crystal	space group	system	theory	zero-phonon line (ZPL) for electron capture at q = 0 [eV]	relaxation energy E_rel (electron capture, initial charge 0) [eV]	mean phonon energy ħω for electron capture at q = 0 [meV]	lower-bound Huang-Rhys factor for capture of an electron by the defect with charge 0	classical energy barrier to non-radiative electron capture by the defect in charge state 0 [eV]	luminescence band maximum for radiative capture of an electron by the defect with charge 0 [eV]
monoclinic GaVO4	C2/m	substitutional N impurity at the O site, Wyck. 4i, x/a = 0.14, y/b = 0, z/c = 1.0	r2SCAN with HSE06 band edges	2.10	1.04	78	13.4	0.27	1.06